DFT results

With RPBE on PBEsol geometries, we obtain for 1/2⟨111⟩ edge dislocation with an N interstitial in Ta [Im-3m, no. 229] (b = 1/2⟨111⟩, ξ ∥ ⟨112⟩, (110) glide plane, defect repeated periodically every 8.0 Å along the line) (remark: the same calculation in r2SCAN missed its lab check) a dislocation binding energy Eb (Eb > 0 means attraction) of 0.30 eV.